Calculated properties

LaSnF7 (P21/c, No. 14); G0W0 with the Bethe-Salpeter equation (from r2SCAN); calculated E_g^opt (G0W0+BSE) 8.75 eV; lowest G₀W₀-BSE excitation energy at Q = 0 8.75 eV; calculated excitonic binding energy entering the optical bandgap 1.30 eV
MgGaF5 (C2221, No. 20); G0W0 with the Bethe-Salpeter equation (from r2SCAN) (remark: estimated for the indirect exciton, with the direct one at 9.52 eV); calculated E_g^opt (G0W0+BSE) 9.41 eV
Li4SeO5 (C2/c, No. 15); G0W0 with the Bethe-Salpeter equation (from r2SCAN) (remark: estimated for the indirect exciton, with the direct one at 5.05 eV); calculated E_g^opt (G0W0+BSE) 4.92 eV
K2Mo2O7 (P-1, No. 2); G0W0 with the Bethe-Salpeter equation (from r2SCAN); calculated E_g^opt (G0W0+BSE) 3.80 eV; lowest G₀W₀-BSE excitation energy at Q = 0 3.80 eV; calculated excitonic binding energy entering the optical bandgap 2.08 eV
BaMgSbF (P4/nmm, No. 129); G0W0 with the Wannier-Mott model (from r2SCAN) (remark: with the binding by the Wannier-Mott model); calculated E_g^opt (G0W0+BSE) 2.18 eV; lowest G₀W₀-BSE excitation energy at Q = 0 2.18 eV
Al4HfO8 (C2/m, No. 12); G0W0 with the Bethe-Salpeter equation (from r2SCAN); calculated E_g^opt (G0W0+BSE) 5.57 eV; lowest G₀W₀-BSE excitation energy at Q = 0 5.62 eV; calculated excitonic binding energy entering the optical bandgap 1.28 eV
CaGeO3 wollastonite (P-1, No. 2); G0W0 with the Bethe-Salpeter equation (from r2SCAN) (remark: estimated for the indirect exciton, with the direct one at 5.90 eV); calculated E_g^opt (G0W0+BSE) 5.76 eV
C15H14ON2 (P-1, No. 2); G0W0 with the Bethe-Salpeter equation (from r2SCAN); calculated E_g^opt (G0W0+BSE) 4.77 eV; lowest G₀W₀-BSE excitation energy at Q = 0 4.77 eV; calculated excitonic binding energy entering the optical bandgap 1.64 eV; binding energy E_b of the lowest singlet exciton (G₀W₀ bands) 1.64 eV
Ca2Ni3O8 (C2/m, No. 12); G0W0 with the Bethe-Salpeter equation (from r2SCAN) (remark: estimated for the indirect exciton, with the direct one at 1.38 eV); calculated E_g^opt (G0W0+BSE) 1.30 eV
ZnTaO3 (P-1, No. 2); G0W0 with the Bethe-Salpeter equation (from r2SCAN); calculated E_g^opt (G0W0+BSE) 2.87 eV; lowest G₀W₀-BSE excitation energy at Q = 0 2.97 eV; calculated excitonic binding energy entering the optical bandgap 0.36 eV
NaGeSbTe3 (P3m1, No. 156); G0W0 with the Wannier-Mott model (from r2SCAN) (remark: estimated for the indirect exciton, with the direct one at 1.41 eV, and with the binding by the Wannier-Mott model); calculated E_g^opt (G0W0+BSE) 1.25 eV
sphalerite-type CdSe; G0W0 with the Wannier-Mott model (from r2SCAN) (remark: with the binding by the Wannier-Mott model); calculated E_g^opt (G0W0+BSE) 1.71 eV; lowest G₀W₀-BSE excitation energy at Q = 0 1.71 eV; vs measured: band gap 1.7 eV (sphalerite, 300 K, direct)